DFT results

C10H24As2O4 (space group C2/m); rVV10; calculated band-gap energy 2.99 eV
Ge (space group P43212); B1WC; calculated band-gap energy 1.05 eV
NaTaF6 (space group Fm-3m), (111) biaxial strain, ε∥ = +3%, ε⊥ = 0; HSE06 hybrid DFT; calculated band-gap energy 8.58 eV
AsCl5 (space group P63/mmc), using the SbCl5 cell parameters; r2SCAN meta-GGA; calculated band-gap energy 1.85 eV
Sr3ZnS4 (space group P4/mmm); evGW0@r2SCAN; calculated band-gap energy 2.77 eV
V3Cr4 (space group R-3), [0001] axis strained by +1%, remaining dimensions unchanged; r2SCAN meta-GGA; calculated band-gap energy 0.00 eV
ordered Cd0.8Zn0.2S (space group I-4m2), (001)-plane biaxial strain: -1.6%; DFT-LDA; calculated band-gap energy 1.01 eV
CaMnO2 (space group P4/mmm); r2SCAN-L (remark: not the ground state); calculated band-gap energy 0.00 eV
ordered Cd0.5Hg0.5S (space group Pna21), (001)-plane biaxial strain: +1.5%; PBEsol+D3(BJ); calculated band-gap energy 0.20 eV
GaBiSe4 (space group Cmmm); TPSS; calculated band-gap energy 0.00 eV
Sc5Ge3 (space group P63/mcm), +0.8% uniaxial strain parallel to [1-100]; DFT (PBEsol); calculated band-gap energy 0.00 eV
SiC (space group P3m1); GW (G0W0@HSE06); calculated band-gap energy 2.06 eV [measured: SiC (6H, P63mc): band gap 2.9 eV (298 K)]
Fe2Au6Ag (space group C2/m); DFT (PBEsol); calculated band-gap energy 0.00 eV
CsRbCdNiF6 (space group F-43m), ferromagnetic; evGW0@r2SCAN; calculated band-gap energy 6.47 eV
Hg5Cu3 (space group P4/mmm); HSE06 hybrid DFT (remark: doubtful: it relaxed to a cell whose proportions differ from the given one's by over 8%); calculated band-gap energy 0.00 eV
C14H9I (space group Pnma); DFT-LDA; calculated band-gap energy 2.48 eV
Sc2GaF9 (space group P-3m1), -1.2% uniaxial strain along [0001]; HSE06 hybrid DFT; calculated band-gap energy 9.05 eV
FePdCu2 (space group I-4m2); HSEsol; calculated band-gap energy 0.00 eV
ordered Hf0.5Zr0.5O2 (space group P-4m2), (001)-plane biaxial strain: +2.4%; GW (G0W0@PBE); calculated band-gap energy 5.33 eV
Ge7C (space group Pmm2); HSEsol; calculated band-gap energy 0.00 eV
LaFeSnN (space group P4/nmm), spin polarisation off; DFT (PBEsol); calculated band-gap energy 0.00 eV
C4H4N8 (space group P21/c), pressure: 6 GPa; DFT-LDA; calculated band-gap energy 1.86 eV
ordered W0.75Mo0.25O3 (space group I4mm), pressure: 9 GPa; HSE06 hybrid DFT; calculated band-gap energy 1.52 eV
Cu4InGaAl2S8 (space group Amm2), +1% uniaxial strain parallel to [100]; r2SCAN meta-GGA; calculated band-gap energy 1.03 eV
Au2CuSbS4 (space group I-42m); HSE12; calculated band-gap energy 0.00 eV
Mn2IrRh2PtAl2 (space group P-4m2), ordered P-4m2 structure with 67% unlike-atom pairs; HSE06 hybrid DFT; calculated band-gap energy 0.00 eV
KAlTe2 (space group P42/m), +3% biaxial strain in the (001) plane, other dimensions held; HSE06 hybrid DFT; calculated band-gap energy 2.82 eV
ZrSe2O6 (space group P-3m1), -3% biaxial strain in the (0001) plane; r2SCAN+D3(BJ); calculated band-gap energy 4.35 eV
Cd6TeSe5 (space group P1); HSE06 hybrid DFT (remark: doubtful); calculated band-gap energy 0.77 eV
CoRu2 (space group Cmcm), using the CoNi2 cell parameters; HSE06 hybrid DFT; calculated band-gap energy 0.00 eV
ordered In0.25Ga0.75Se (space group R3m); HSE06+D3; calculated band-gap energy 1.49 eV
In3Se (space group R-3m); HSE06 hybrid DFT; calculated band-gap energy 0.00 eV